Calculations on the reaction O-H* + In(acac)3 → O-In(acac)2* + Hacac (first ligand exchange) on non-crystalline InGaZnO4 with 6.9 surface OH per nm² (1.16 nm² cell) with rev-vdW-DF2//r2SCAN+rVV10 (remark: not checked against measurements; one patch of a glass that a learned potential made) yield an adsorption energy prior to reaction, negative for binding of -1.59 eV, an energy of the separated products relative to the separated reactants of -0.96 eV, a reaction energy to the adsorbed product state, referenced to the separated reactants, before desorption of -1.01 eV and a desorption energy of the gaseous product of 0.04 eV.